Calculated properties

* copper indium telluride CuInTe2 (I-42d), Pb_In, 1 of 8 replaced: r2SCAN meta-GGA (remark: doubtful: the k-mesh, or the interpolation on it, may be too coarse) a-axis lattice constant 6.294 angstrom, lattice parameter c 12.43 angstrom
* strontium tantalum fluoride SrTaF7 (P21/m), (010) surface plane, 3.6 Å thick film: DFT-LDA ionization potential (IP) 8.85 eV
* SrCo2Sb2 (I4/mmm): PET-OMat-S (machine-learned potential) E_form -0.35 eV atom⁻¹
* BaMnP2S8 (P-3), (10-10) surface, 10.0 Å film: r²SCAN+rVV10 magnetization M 0.25 μ_B/atom
* lanthanum cobalt germanide LaCoGe2 (Cmcm): r2SCAN meta-GGA a-axis lattice constant 4.322 angstrom, unit-cell parameter b 16.77 angstrom, lattice parameter c 4.238 angstrom, volumetric mass density 7.418 g/cc, average nearest-neighbor distance ⟨dNN⟩ 2.543 angstrom, minimum distance between any two atoms 2.301 angstrom
* hexagonal H3O3Tb(0001) slab, 8.8 Å thick film: r2SCAN meta-GGA E_vac − E_CBM 1.85 eV
* Zr12Ir2TeSe3 (P-6): r2SCAN meta-GGA volumetric mass density 8.298 g/cc, average nearest-neighbor distance ⟨dNN⟩ 2.783 angstrom, a-axis lattice constant 7.631 angstrom, lattice parameter c 7.315 angstrom, Te–neighbour distance averaged over the 9 closest atoms 2.984 angstrom, Se–neighbour distance averaged over the 9 closest atoms 2.905 angstrom
* ordered Ga0.75Al0.25P (P-1), P_i^×, 32 atoms/cell: B3PW91 (remark: doubtful) calculated widest gap in the density of states around EF 0.510 eV, calculated energy of the lowest unoccupied state relative to the highest occupied state 0.510 eV
* AsSc2Te (P63/mmc): DFT (PBEsol) density of electronic states g(E) within roughly 0.4 eV on either side of the Fermi level 0.452 states/eV per atom
* Si2Te (Cmcm), 2D form, 2-layer stack: rVV10 density of electronic states g(E) within roughly 0.2 eV on either side of the Fermi level 0.151 states/eV per atom
* W5Mo3 (P4/mmm), (110) surface, 11.1 Å film: DFT (PBEsol) surface energy 3.44 J m-2
* AsGaIn7Sb7 (Cm), V_Sb^× (site 6 of 7), 48-atom supercell, referenced to the pure elements: MACE-MPA-0 (machine-learned potential) E_form 1.94 eV